Simulation summary

When an ordered monolayer of the phosphonic acid C18H39O3P (R-PO(OH)2 → RPO3H* + ½ H2, R = octadecyl) on bare (0001)-oriented cobalt surface (areal density 3.81 nm⁻², 1-molecule supercell) is calculated with optB88-vdW on rev-vdW-DF2 geometries (remark: not checked against measurements), the SAM formation energy per molecule vs the unfunctionalized surface and gas-phase precursor (negative if exothermic) is -3.79 eV.

We ran r²SCAN on cleavage along a (111) plane doped with As at Si sites in CoSi2 (cobalt disilicide) [Fm-3m] (CaF2-type structure, As areal density 2.05 nm⁻² or 1 per 4 in-plane primitive cells, neutral supercell, cut between layers spaced 1.53 Å, Si outermost on both faces) (remark: not checked against measurements) and found that its change in relaxed work of separation per As atom (bulk-to-surface segregation energy, negative if embrittling) is -1.41 eV, its relative change in relaxed cleavage energy compared with the pristine crystal is -13.8 % and its relaxed W_sep (total for the two surfaces) is 2.89 J/m2.

We ran r2SCAN+rVV10 on rev-vdW-DF2 geometries on an ordered monolayer of the sulfonic acid C8H18O3S (R-SO3H → RSO3* + H*, R = octyl, H* on a surface anion) on bare tetragonal SrTiO3(001), SrO-ended (remark: this kind of calculation missed its lab check) and found that its optimal packing density among 2.2, 3.3 and 4.95 (lowest energy per molecule) is 2.20 molecules/nm².

We ran r2SCAN ΔSCF on a Ga atom (with a share of the trapped electrons; neighbours O at 1.88, 2.00, 2.08 and 2.13 Å; nearest metal In at 2.86 Å; 1.88 Å from the defect) at an O vacancy holding one H (charge -1; as H on metal; the missing O was bonded to 2 In and 1 Ga; nearest metals In at 1.9 Å, Ga at 1.9 Å, In at 2.4 Å, Zn at 2.6 Å and Zn at 3.3 Å) in In-Ga-Zn oxide (amorphous, 2:1:3 metal atomic ratio) (remark: not checked against measurements; a learned potential made the glass; it may ionize in a larger cell; metals trap two of the electrons, and in HSE06 such forms are almost never as stable as charge +1; without the cell's charged background, about 0.2 eV higher per unit of positive charge) and found that its Ga 2p BE shift vs. mean Ga BE of the defect-free film is -0.57 eV.

When a single Sn adatom on W(100) is calculated with transition-state theory on r2SCAN+rVV10 (remark: this method missed its lab check on barriers; the slab's magnetism may be an artefact; the prefactor is assumed, and may be tenfold off), the exchange rate per path with a surface atom at 25 °C is 7.1e-20 s⁻¹, the exchange rate per path with a surface atom at 100 °C is 1.7e-13 s⁻¹, the exchange rate per path with a surface atom at 250 °C is 3.4e-06 s⁻¹ and the exchange rate per path with a surface atom at 400 °C is 0.037 s⁻¹.

When a surface Ti atom (bonded to 8 Si, and to C and Co of the adsorbate; 0.1 Å below the adsorbate-free surface's top heavy atom) beside reacted Co(CO)3(NO) (split into C3CoO3 (on Si and Ti), N (on Si and Ti) and O (on Si and Ti)) on clean C54 TiSi2(001) surface (adsorbate coverage of 0.64 per nm²) is calculated with RPBE ΔSCF on r2SCAN+rVV10 geometries (remark: its lab check passed, but had no case like this; the thin slab distorts; the surface is metastable, as it has a lower form; its calibration, in a metal, may not carry over; other products may be lower), the BE(Ti 2p3/2) relative to the Fermi edge with single-line experimental calibration is 453.88 eV.

When an In atom (bonded to 5 O; 3.46 Å from the defect) at an O vacancy (charge 0; the missing O was bonded to 2 In and 1 Zn; nearest metals In at 1.8 Å, Zn at 2.0 Å, In at 2.1 Å, In at 3.5 Å and Ga at 3.5 Å) in In-Ga-Zn oxide (amorphous, 4:2:3 metal atomic ratio) is calculated with r²SCAN (remark: such values missed their lab check, which had only other elements; a learned potential made the glass), the C_Q(¹¹⁵In) is 262 MHz and the asymmetry parameter η of the electric field gradient tensor is 0.71.

We ran rev-vdW-DF2 on cyclo[C(CH3)(SiI2)CHCHCHCH]* → cyclo[C(CH3)(SiI)CHCHCHCH]* + I* on the Sc/Si-terminated ScSi(010) surface (axes c < a < b) (remark: this method missed its lab check; a pose with a barely broken bond is lower; further bonds break past the saddle) and found that its energy barrier for the surface reaction from the adsorbed initial state is 0.16 eV.

We ran r2SCAN ΔSCF on r2SCAN+rVV10 geometries on an F atom (in F5W; bonded to W; F-W 1.83 Å; one of 3 alike) of the adsorbed product of the step WF6 → WF5* + F* on pristine GaN (10-10) facet (adsorbate coverage of 1.01 per nm²) (remark: not checked against measurements; the product may have lower forms; less sure, as electrons probably drifted into a level that the hole pulls down) and found that its ΔBE(F 1s) vs. F bonded to W in WF6(g) is -2.94 eV and its electronic relaxation part of the fluorine 1s XPS shift, referenced to F attached to W in WF6 vapour is -1.98 eV.

We ran HSE on a V_N–2H complex near the Si3N4/Si(001) interface (d_int = 3.7 Å (in a-Si3N4, from interface #1)) (remark: one site in one model; shallow levels aren't counted; the passivant doesn't stay bonded at the defect; the defect moves or rebonds away from this site) and found that its stable charge state q for E_F = E_V (Si) is 1 e and its most stable charge state for a Fermi level at the Si conduction-band edge is -1 e.

We ran rev-vdW-DF2 on the band of the Al-O stretch of O bonded to Al, C and Ga (mixed with the skeletal bend at O bonded to Al, C and Ga; one mode per cell) at the reacting site after the step O-AlMe(OiPr)* + H2O → O-Al(OH)(OiPr)* + CH4 (earlier: AlMe2(OiPr) monomer binds at O-H and loses Me as CH4) on amorphous InGaZnO4 with 6.9 OH per nm² (1.2 nm² cell) (remark: such values missed their lab check in r2SCAN+rVV10; one small patch, and a learned potential made the glass; the product may have lower forms) and found that its harmonic frequency is 645 cm⁻¹.

We ran r2SCAN+rVV10 on the band of the antisymmetric Si-O stretch of O bonded to two Si (one mode per cell) at the reacting site before the step O-SiMe3* + HfCl4 → O-HfCl3* + SiMe3Cl (earlier: SiMe3(NMe2) binds at O-H and loses NMe2 as HNMe2) on hydroxylated (101) face of α-cristobalite SiO2 with 4.9 OH nm⁻² present as single silanols (lateral cell size 1.6 nm²) and found that its average interatomic distance in the bonds that stretch is 1.626 Å and its bond-parallel Cartesian force constant k_∥ between the two bonded atoms is 25.6 eV/Å².

We ran RPBE ΔSCF on r2SCAN+rVV10 geometries on an N atom (in C10H24N3W; bonded to C and W, and to 2 Mo of the surface) of reacted W(NtBu)2(NMe2)2 (split into C10H24N3W (on Mo) and C2H6N (on Mo)) on bare Mo(110) (coverage 0.65 per nm²) (remark: not checked against measurements; other products may be lower) and found that its core-level N 1s binding-energy shift (relative to N bonded to C and W in gaseous W(NtBu)2(NMe2)2, after adding the adsorbate-free surface's work function) is 0.17 eV.

We ran r²SCAN on C on O's site with added F near the interface of amorphous SiO2 on amorphous InGaZnO4 (model 2) (1.9 Å into the amorphous InGaZnO4 from interface 1) (remark: one site in one model; includes a wider rearrangement of the stack; an unsure charge correction; its depth differs with its charge; not checked against measurements) and found that its binding energy (positive if bound) relative to interstitial F 7.0 Å into the amorphous InGaZnO4, Fermi level at the VBM of amorphous InGaZnO4 is 0.98 eV, its E_bind (> 0 if bound) relative to interstitial F 7.0 Å into amorphous InGaZnO4, E_F at mid-gap (a-InGaZnO4) is 0.98 eV and its F dissociation energy to interstitial F 7.0 Å into a-InGaZnO4, E_F at the CBM of a-InGaZnO4 is 0.98 eV.

We ran binary-encounter-Bethe (BEB) theory on G0W0 levels//ωB97X-D3(BJ) on gaseous SeH(NMe2) (name: (dimethylamido)hydridoselenium) (remark: not checked against measurements) and found that its total cross section for ionization by electron impact at 70 eV is 13.3 Å², its total cross section for ionization by electron impact at 100 eV is 12.7 Å², its total cross section for ionization by electron impact at 200 eV is 9.79 Å², its total cross section for ionization by electron impact at 500 eV is 5.62 Å² and its total cross section for ionization by electron impact at 1000 eV is 3.38 Å².

We ran ωB97X-D3(BJ) on the reactant complex (RC) of the protolysis Nb(NH2)Cl4(g) + NH3(g) → Nb(NH2)2Cl3(g) + HCl(g) (singlet state) and found that its distance between the Nb and Cl atoms whose bond is broken in the reaction is 2.35 Å, its Mayer bond index of the Nb-Cl bond that the reaction cleaves is 1.04, its distance between the H and N atoms whose bond is broken in the reaction is 1.02 Å, its Mayer bond index of the H-N bond that the reaction cleaves is 0.96, its Nb-N internuclear distance for the bond formed in going from reactants to products is 2.37 Å and its niobium-nitrogen bond order from Mayer analysis for the bond that the reaction forms is 0.41.

We ran PBEsol on HSE06 geometries on the model's only O atom bonded to two Hf, one Ga and one In in the amorphous HfO2 in a stack of a-HfO2 on a-InGaZnO4 (remark: atoms' shifts narrowly missed their lab check; one small model of the interface) and found that its O 1s ΔBE (initial state) vs. the a-HfO2 interior average is 0.46 eV.

We ran ωB97M-V//r2SCAN+rVV10 on the reaction LaI2* + Cl* + HI(g) → LaI3* + HCl(g) at a top La atom (originally bonded to 8 Cl) on (10-10)-oriented LaCl3 surface (lateral cell area of 1.96 nm²) (remark: not checked against measurements; a state may be metastable) and found that its reaction energy ΔE for taking up the ligand is 0.14 eV.

We ran rev-vdW-DF2 on Ni(tmeda)Cl2* + AlH2* → Ni(tmeda)Cl* + AlH2Cl* on NiAl(100) (Al-terminated) (tmeda: tetramethylethylenediamine) (remark: this method missed its lab check; the barrier may be too low, as DFT didn't follow the whole path; the barrier may be far too high, as the path may not begin at the reactant's lowest pose) and found that its E_TS − E_IS, with the reactants adsorbed separately as the initial state is 0.88 eV.

We ran rev-vdW-DF2 on Sc(Me-amd)3 adsorbed on Al/Sc-terminated Al3Sc(111) precovered with 3.4 C2H5 per nm² (2.03 nm² cell, Me-amd: N,N'-dimethylacetamidinate) (remark: this method missed its lab check on clean surfaces) and found that its chemisorption or physisorption energy (negative if bound) is -1.41 eV and its shift in adsorption energy vs. the clean surface (positive if weaker) is 1.20 eV.

We ran B2GP-PLYP-D3(BJ)//ωB97X-D3(BJ) on the Mn(CF3)(CO)3⁺ (isomerized) + CO + 2e⁻ channel in electron-impact ionization of gas-phase Mn(CF3)(CO)4 (remark: not checked against measurements; a ground state's spin is unsure) and found that its thermodynamic threshold energy at 0 K is 9.70 eV.

We ran HSE on a-InGaZnO (In:Ga:Zn = 5:1:6) with one O atom replaced by Cl (remark: a learned potential made the glass; not checked against measurements; some of the neutral vacancies are shallow in r2SCAN, and may ionise in a larger cell) and found that its standard deviation over sites of the Fermi level, counted upwards from the conduction band minimum, at which the ion takes two electrons and parts into a neutral O vacancy and a distant ion (charge +1) is 0.36 eV.

We ran optB88-vdW//rev-vdW-DF2 on NH adsorbed on Rh(100) (remark: the same calculation in rev-vdW-DF2 missed its lab check) and found that its formation energy w.r.t. NH3(g) + H2(g) is -0.44 eV.

We ran PBEsol on HSE06 geometries on an O vacancy (charge 0; 1.6 Å into the amorphous HfO2 from the SiO2/HfO2 interface nearest the channel's upper face; nearest its centre are O at 1.4 Å, O at 1.6 Å and Hf at 2.0 Å) in a stack of (001) silicon with HfO2 over an interlayer of SiO2 (remark: atoms' shifts narrowly missed their lab check; one small model of the interface; atoms move off their sites; the defect has rebonded away from its first site) and found that its defect-induced O 1s core-level binding-energy shift without final-state effects, for an individual atom 1.4 Å from the defect centre is 0.03 eV, its defect-induced O 1s core-level binding-energy shift without final-state effects, for an individual atom 1.6 Å from the defect centre is -0.51 eV, its defect-induced Hf 4f core-level binding-energy shift without final-state effects, for an individual atom 2.0 Å from the defect centre is -0.35 eV, its defect-induced O 1s core-level binding-energy shift without final-state effects, for an individual atom 2.5 Å from the defect centre is -0.68 eV, its defect-induced Hf 4f core-level binding-energy shift without final-state effects, for an individual atom 2.5 Å from the defect centre is -0.58 eV and its defect-induced Hf 4f core-level binding-energy shift without final-state effects, for an individual atom 2.6 Å from the defect centre is -0.30 eV.